DFT results

Formula & Symmetry & Case & Method & V/N [Å³/atom] \\
\hline
Mg2CaBN3 & P63/mmc & -0.5% biaxial strain in the (0001) plane & MACE-MPA-0 (machine-learned potential) & 14.4 \\